First-principles data

Q: What does DFT-PBEsol give for YSc2AlN4 (Cm) (Cm order with 46% unlike pairs)?
A: The relative energy vs. the Cm ordering with 54% heteroatomic pairs is 24.28 meV atom⁻¹.

Task: estimate the DFT-PBEsol result for InAl2GaAs3Sb (P1) (P1 order with 58% unlike pairs) (remark: doubtful: it relaxed to a cell whose proportions differ from the given one's by over 8%).
Answer: relative energy vs. the Cm ordering with 54% heteroatomic pairs 0.423 meV atom⁻¹

Task: estimate the DFT-PBE result for GaAlB2N4 (P1) (P1 order with 58% unlike pairs) (remark: doubtful: it includes the strain energy of another functional's geometry).
Answer: relative energy vs. the Cm ordering with 54% heteroatomic pairs -86.79 meV atom⁻¹